MgZnSi₂O₆ (Pbcn, orthorhombic) / an optimally tuned hybrid (PBE-based, with a spin-orbit correction) / computed difference between the minimum direct gap and the fundamental gap with the optimally tuned hybrid functional 0.04 eV
Rb₄ZnSbCl₃ (Pmn2₁, orthorhombic) / an optimally tuned hybrid (PBE-based, with a spin-orbit correction) / computed difference between the minimum direct gap and the fundamental gap with the optimally tuned hybrid functional 0.00 eV
Ga₃Al₂SbAs₄ (Cm, monoclinic) / an optimally tuned hybrid (PBE-based, with a spin-orbit correction) / computed difference between the minimum direct gap and the fundamental gap with the optimally tuned hybrid functional 0.00 eV
monoclinic copper germanium sulfide (Cc, monoclinic) / an optimally tuned hybrid (PBE-based, with a spin-orbit correction) / computed difference between the minimum direct gap and the fundamental gap with the optimally tuned hybrid functional 0.00 eV
Rb₃LuP₂ (Ibam, orthorhombic) / an optimally tuned hybrid (PBE-based, with a spin-orbit correction) / computed difference between the minimum direct gap and the fundamental gap with the optimally tuned hybrid functional 0.00 eV
PbFCl-type lead fluoroiodide / an optimally tuned hybrid (PBE-based, with a spin-orbit correction) / computed difference between the minimum direct gap and the fundamental gap with the optimally tuned hybrid functional 0.00 eV
HgAl₂Se₄ (Fd3̄m, cubic) / an optimally tuned hybrid (PBE-based, with a spin-orbit correction) / computed difference between the minimum direct gap and the fundamental gap with the optimally tuned hybrid functional 0.00 eV
CdSiTeO₆ (P312, trigonal) / an optimally tuned hybrid (PBE-based, with a spin-orbit correction) / computed difference between the minimum direct gap and the fundamental gap with the optimally tuned hybrid functional 0.48 eV